Computed values

MgSnF6 (R-3), element: Sn by r2SCAN, harmonic -> 1D u$_{rms}$(Sn) at 298 K (r2SCAN) 0.079 Å
CaPo (P6$_{3}$/mmc, hexagonal) by r2SCAN -> magnetization M 0.00 μB per atom
AlGaMgSiN$_{4}$ (Pc, monoclinic) by HSE06 -> computed bandgap 5.12 eV
Rh$_{2}$CoO$_{4}$ (Pnma, orthorhombic) by r2SCAN+U -> B$_{0}$ 202 GPa